Computed values

[HSE06 on r²SCAN geometries] amorphous In-Ga-Zn oxide (In:Ga:Zn = 3:1:2), O atom (bonded to 1 Ga and 3 Zn; 3.80 Å from the defect) at interstitial H (charge +1; as a hydroxyl; nearest metals Zn at 2.5 Å, In at 2.5 Å, In at 2.8 Å, In at 2.9 Å and Ga at 2.9 Å) (remark: such values missed their lab check; a learned potential made the glass): nuclear quadrupole coupling constant C_Q of ¹⁷O = -3.14 MHz
[r²SCAN ΔSCF] In-Ga-O in the amorphous phase (In:Ga at. ratio 1:2), O atom (neighbours Ga at 1.88 Å (which has 4 O), Ga at 1.96 Å (6 O), Ga at 2.12 Å (4 O), In at 2.24 Å (6 O); 2.52 Å from the defect) at an O vacancy holding two H (charge 0; as two H on metals; the missing O was bonded to 3 Ga; nearest metals Ga at 1.9 Å, Ga at 2.3 Å, Ga at 2.4 Å, Ga at 2.9 Å and Ga at 3.0 Å) (remark: not checked against measurements; a learned potential made the glass): EB(O 1s) − ⟨EB(O 1s, defect-free film)⟩ = -0.08 eV